Calculated properties

Al1 Ge1 Sr2 [No. 38] by r2SCAN meta-GGA -> intraband plasma frequency 2.15 eV, RMS Fermi velocity 3.93 ×10⁵ m/s, λ × ρ$_{0}$ 43.0 ×10⁻¹⁶ Ω m², smallest intraband plasma frequency 0.88 eV, plasma frequency along the direction where it is highest 3.25 eV, resistivity × MFP along the best axis 19.1 ×10⁻¹⁶ Ω m²
Ga3 Mn1 Zr3 [No. 12] by r2SCAN meta-GGA -> intraband plasma frequency 2.02 eV, RMS Fermi velocity 2.54 ×10⁵ m/s, λ × ρ$_{0}$ 32.5 ×10⁻¹⁶ Ω m², smallest intraband plasma frequency 1.73 eV, plasma frequency along the direction where it is highest 2.22 eV, resistivity × MFP along the best axis 27.2 ×10⁻¹⁶ Ω m²
Ir2 Pt6 Rh1 [No. 69] by r2SCAN meta-GGA -> intraband plasma frequency 6.76 eV, RMS Fermi velocity 4.36 ×10⁵ m/s, λ × ρ$_{0}$ 5.32 ×10⁻¹⁶ Ω m², smallest intraband plasma frequency 6.43 eV, plasma frequency along the direction where it is highest 6.92 eV, resistivity × MFP along the best axis 5.08 ×10⁻¹⁶ Ω m²
Au1 Ga4 Pt1 Sr2 [No. 38] by r2SCAN meta-GGA -> intraband plasma frequency 4.41 eV, RMS Fermi velocity 6.42 ×10⁵ m/s, λ × ρ$_{0}$ 17.1 ×10⁻¹⁶ Ω m², smallest intraband plasma frequency 3.64 eV, plasma frequency along the direction where it is highest 5.25 eV, resistivity × MFP along the best axis 12.9 ×10⁻¹⁶ Ω m²
Al13 Au9 La4 [No. 187] by r2SCAN meta-GGA -> intraband plasma frequency 3.62 eV, RMS Fermi velocity 5.22 ×10⁵ m/s, λ × ρ$_{0}$ 20.9 ×10⁻¹⁶ Ω m², smallest intraband plasma frequency 2.65 eV, plasma frequency along the direction where it is highest 5.03 eV, resistivity × MFP along the best axis 10.9 ×10⁻¹⁶ Ω m²
Al1 Ba2 Ga7 [No. 115] by r2SCAN meta-GGA -> intraband plasma frequency 3.59 eV, RMS Fermi velocity 7.11 ×10⁵ m/s, λ × ρ$_{0}$ 29.6 ×10⁻¹⁶ Ω m², smallest intraband plasma frequency 2.35 eV, plasma frequency along the direction where it is highest 4.06 eV, resistivity × MFP along the best axis 24.0 ×10⁻¹⁶ Ω m²
Nb2VB6 [P6/mmm] by r2SCAN meta-GGA -> intraband plasma frequency 6.64 eV, RMS Fermi velocity 6.57 ×10⁵ m/s, λ × ρ$_{0}$ 7.63 ×10⁻¹⁶ Ω m², smallest intraband plasma frequency 6.09 eV, plasma frequency along the direction where it is highest 6.90 eV, resistivity × MFP along the best axis 6.91 ×10⁻¹⁶ Ω m²
Rh1 V5 W4 [No. 123] by r2SCAN meta-GGA -> intraband plasma frequency 4.51 eV, RMS Fermi velocity 4.11 ×10⁵ m/s, λ × ρ$_{0}$ 11.6 ×10⁻¹⁶ Ω m², smallest intraband plasma frequency 3.71 eV, plasma frequency along the direction where it is highest 4.86 eV, resistivity × MFP along the best axis 10.1 ×10⁻¹⁶ Ω m²
Ag2 In5 Sc4 [No. 10] by r2SCAN meta-GGA -> intraband plasma frequency 3.31 eV, RMS Fermi velocity 3.66 ×10⁵ m/s, λ × ρ$_{0}$ 18.0 ×10⁻¹⁶ Ω m², smallest intraband plasma frequency 2.43 eV, plasma frequency along the direction where it is highest 4.35 eV, resistivity × MFP along the best axis 11.9 ×10⁻¹⁶ Ω m²
Hf4 Pd1 Zr1 [No. 123] by r2SCAN meta-GGA -> intraband plasma frequency 3.41 eV, RMS Fermi velocity 3.19 ×10⁵ m/s, λ × ρ$_{0}$ 14.9 ×10⁻¹⁶ Ω m², smallest intraband plasma frequency 2.38 eV, plasma frequency along the direction where it is highest 3.83 eV, resistivity × MFP along the best axis 12.1 ×10⁻¹⁶ Ω m²
double perovskite Ba$_{2}$ZnOsO$_{6}$ by r2SCAN meta-GGA -> intraband plasma frequency 1.48 eV, RMS Fermi velocity 1.41 ×10⁵ m/s, λ × ρ$_{0}$ 34.1 ×10⁻¹⁶ Ω m², degree of transport spin polarisation 100 %
SrCaSi3 [Cmcm] by r2SCAN meta-GGA -> intraband plasma frequency 3.46 eV, RMS Fermi velocity 5.26 ×10⁵ m/s, λ × ρ$_{0}$ 23.4 ×10⁻¹⁶ Ω m², smallest intraband plasma frequency 1.93 eV, plasma frequency along the direction where it is highest 5.22 eV, resistivity × MFP along the best axis 10.6 ×10⁻¹⁶ Ω m²
Ca4ScZn5 [P4/mmm] by r2SCAN meta-GGA -> intraband plasma frequency 4.96 eV, RMS Fermi velocity 5.80 ×10⁵ m/s, λ × ρ$_{0}$ 12.2 ×10⁻¹⁶ Ω m², smallest intraband plasma frequency 4.28 eV, plasma frequency along the direction where it is highest 5.27 eV, resistivity × MFP along the best axis 11.1 ×10⁻¹⁶ Ω m²
SrY4Te6 [Cmcm] by r²SCAN+rVV10 -> intraband plasma frequency 2.40 eV, RMS Fermi velocity 4.57 ×10⁵ m/s, λ × ρ$_{0}$ 41.3 ×10⁻¹⁶ Ω m², smallest intraband plasma frequency 0.58 eV, plasma frequency along the direction where it is highest 2.93 eV, resistivity × MFP along the best axis 27.8 ×10⁻¹⁶ Ω m²
Fe5Co6Ga [Immm] by r2SCAN meta-GGA -> intraband plasma frequency 5.82 eV, RMS Fermi velocity 9.10 ×10⁵ m/s, λ × ρ$_{0}$ 14.3 ×10⁻¹⁶ Ω m², smallest intraband plasma frequency 5.70 eV, plasma frequency along the direction where it is highest 5.92 eV, resistivity × MFP along the best axis 13.6 ×10⁻¹⁶ Ω m²
δ-WN [P-6m2] by r2SCAN meta-GGA -> intraband plasma frequency 8.55 eV, RMS Fermi velocity 7.64 ×10⁵ m/s, λ × ρ$_{0}$ 5.25 ×10⁻¹⁶ Ω m², smallest intraband plasma frequency 8.43 eV, plasma frequency along the direction where it is highest 8.79 eV, resistivity × MFP along the best axis 5.07 ×10⁻¹⁶ Ω m²
Al1 Co1 Fe7 Nb3 [No. 156] by r2SCAN meta-GGA -> intraband plasma frequency 2.21 eV, RMS Fermi velocity 1.91 ×10⁵ m/s, λ × ρ$_{0}$ 21.2 ×10⁻¹⁶ Ω m², smallest intraband plasma frequency 1.71 eV, plasma frequency along the direction where it is highest 2.42 eV, resistivity × MFP along the best axis 17.8 ×10⁻¹⁶ Ω m²
Ca9 In4 [No. 87] by r2SCAN meta-GGA -> intraband plasma frequency 1.88 eV, RMS Fermi velocity 2.36 ×10⁵ m/s, λ × ρ$_{0}$ 35.9 ×10⁻¹⁶ Ω m², smallest intraband plasma frequency 1.65 eV, plasma frequency along the direction where it is highest 1.99 eV, resistivity × MFP along the best axis 32.7 ×10⁻¹⁶ Ω m²
Ni1 Rh5 Zn6 [No. 71] by r2SCAN meta-GGA -> intraband plasma frequency 5.82 eV, RMS Fermi velocity 6.35 ×10⁵ m/s, λ × ρ$_{0}$ 9.85 ×10⁻¹⁶ Ω m², smallest intraband plasma frequency 5.54 eV, plasma frequency along the direction where it is highest 6.12 eV, resistivity × MFP along the best axis 9.11 ×10⁻¹⁶ Ω m²
Al2 Co1 Mn2 Ni2 Pt1 [No. 115] by r2SCAN meta-GGA -> intraband plasma frequency 5.70 eV, RMS Fermi velocity 7.81 ×10⁵ m/s, λ × ρ$_{0}$ 12.6 ×10⁻¹⁶ Ω m², smallest intraband plasma frequency 5.47 eV, plasma frequency along the direction where it is highest 6.14 eV, resistivity × MFP along the best axis 9.82 ×10⁻¹⁶ Ω m²
Ta7Fe3B8 [P6/mmm] by r2SCAN meta-GGA -> intraband plasma frequency 2.48 eV, RMS Fermi velocity 3.33 ×10⁵ m/s, λ × ρ$_{0}$ 29.1 ×10⁻¹⁶ Ω m², smallest intraband plasma frequency 2.40 eV, plasma frequency along the direction where it is highest 2.62 eV, resistivity × MFP along the best axis 25.7 ×10⁻¹⁶ Ω m²
Sr2Pt3AgSi4 [P-4m2] by r2SCAN meta-GGA -> intraband plasma frequency 4.55 eV, RMS Fermi velocity 6.07 ×10⁵ m/s, λ × ρ$_{0}$ 15.0 ×10⁻¹⁶ Ω m², smallest intraband plasma frequency 2.43 eV, plasma frequency along the direction where it is highest 5.30 eV, resistivity × MFP along the best axis 11.2 ×10⁻¹⁶ Ω m²
Ge1 Pt1 Sc2 [No. 11] by r2SCAN meta-GGA -> intraband plasma frequency 2.04 eV, RMS Fermi velocity 5.10 ×10⁵ m/s, λ × ρ$_{0}$ 66.2 ×10⁻¹⁶ Ω m², smallest intraband plasma frequency 0.78 eV, plasma frequency along the direction where it is highest 3.23 eV, resistivity × MFP along the best axis 28.7 ×10⁻¹⁶ Ω m²
Ag1 Mg8 Zn2 [No. 71] by r2SCAN meta-GGA -> intraband plasma frequency 5.84 eV, RMS Fermi velocity 9.56 ×10⁵ m/s, λ × ρ$_{0}$ 14.7 ×10⁻¹⁶ Ω m², smallest intraband plasma frequency 5.60 eV, plasma frequency along the direction where it is highest 6.06 eV, resistivity × MFP along the best axis 14.0 ×10⁻¹⁶ Ω m²
Ba2 C1 [No. 123] by r2SCAN meta-GGA -> intraband plasma frequency 1.89 eV, RMS Fermi velocity 2.93 ×10⁵ m/s, λ × ρ$_{0}$ 43.4 ×10⁻¹⁶ Ω m², smallest intraband plasma frequency 1.48 eV, plasma frequency along the direction where it is highest 2.07 eV, resistivity × MFP along the best axis 36.5 ×10⁻¹⁶ Ω m²
ScTaRu [Cmcm] by r2SCAN meta-GGA -> intraband plasma frequency 4.11 eV, RMS Fermi velocity 3.70 ×10⁵ m/s, λ × ρ$_{0}$ 11.7 ×10⁻¹⁶ Ω m², smallest intraband plasma frequency 3.02 eV, plasma frequency along the direction where it is highest 4.85 eV, resistivity × MFP along the best axis 8.32 ×10⁻¹⁶ Ω m²
Zr2PtGa [P21/m] by r2SCAN meta-GGA -> intraband plasma frequency 3.26 eV, RMS Fermi velocity 3.02 ×10⁵ m/s, λ × ρ$_{0}$ 15.5 ×10⁻¹⁶ Ω m², smallest intraband plasma frequency 2.66 eV, plasma frequency along the direction where it is highest 3.88 eV, resistivity × MFP along the best axis 12.0 ×10⁻¹⁶ Ω m²
Co1 Ga5 Sm1 [No. 123] by r2SCAN meta-GGA -> intraband plasma frequency 4.78 eV, RMS Fermi velocity 7.68 ×10⁵ m/s, λ × ρ$_{0}$ 16.9 ×10⁻¹⁶ Ω m², smallest intraband plasma frequency 3.57 eV, plasma frequency along the direction where it is highest 5.28 eV, resistivity × MFP along the best axis 14.0 ×10⁻¹⁶ Ω m²
tungsten diboride [No. 59] by r2SCAN meta-GGA -> intraband plasma frequency 4.50 eV, RMS Fermi velocity 7.38 ×10⁵ m/s, λ × ρ$_{0}$ 18.9 ×10⁻¹⁶ Ω m², smallest intraband plasma frequency 4.04 eV, plasma frequency along the direction where it is highest 4.99 eV, resistivity × MFP along the best axis 15.1 ×10⁻¹⁶ Ω m²
Er2Fe2Si2C [C2/m] by r2SCAN meta-GGA -> intraband plasma frequency 1.59 eV, RMS Fermi velocity 2.14 ×10⁵ m/s, λ × ρ$_{0}$ 46.3 ×10⁻¹⁶ Ω m², smallest intraband plasma frequency 1.28 eV, plasma frequency along the direction where it is highest 1.79 eV, resistivity × MFP along the best axis 36.6 ×10⁻¹⁶ Ω m²
Ag1 Hf2 In3 [No. 123] by r2SCAN meta-GGA -> intraband plasma frequency 4.48 eV, RMS Fermi velocity 5.78 ×10⁵ m/s, λ × ρ$_{0}$ 15.6 ×10⁻¹⁶ Ω m², smallest intraband plasma frequency 3.90 eV, plasma frequency along the direction where it is highest 4.75 eV, resistivity × MFP along the best axis 14.3 ×10⁻¹⁶ Ω m²
Au4 Zn3 Zr2 [No. 12] by r2SCAN meta-GGA -> intraband plasma frequency 3.87 eV, RMS Fermi velocity 4.97 ×10⁵ m/s, λ × ρ$_{0}$ 17.8 ×10⁻¹⁶ Ω m², smallest intraband plasma frequency 3.21 eV, plasma frequency along the direction where it is highest 4.40 eV, resistivity × MFP along the best axis 14.3 ×10⁻¹⁶ Ω m²